* CuCo2NbTi (No. 26): PET-OMat-S (machine-learned potential) (remark: doubtful: the cell and its end members may not have kept one structure) energy of mixing from Ti2Co2Cu and Nb2Co2Cu in the P4/mbm structure 4.047 meV/atom